Calculated properties

When an In atom (bonded to 6 O; to 5 O without the defect; 3.79 Å from the defect) at an O vacancy holding two H (charge 0; as two H on metals; the missing O was bonded to 2 Ga and 1 Zn; nearest metals Ga at 1.9 Å, Zn at 2.1 Å, Ga at 2.2 Å, In at 3.4 Å and Ga at 3.7 Å) in a-InGaZnO₄ (low density, 5.24 g/cc) is calculated with r2SCAN (remark: such values missed their lab check, which had only other elements; a learned potential made the glass), the quadrupole coupling C_Q of ¹¹⁵In is 220 MHz and the field-gradient asymmetry η is 0.88.